{"formula": "intergranular diffusion of Cl along the Σ5 (210)[001] symmetrical tilt boundary in fcc Ir", "xc": "DFT (r2SCAN)", "remark": "this method missed its lab check", "energy penalty for substitutional occupancy by Cl relative to its most stable state there [eV]": 0.25, "energy of the Cl_Ir–V_Ir pair relative to the most stable Cl state there [eV]": 0.00, "energy difference between the Cl interstitial or interstitialcy and the most stable state of Cl there [eV]": 1.31}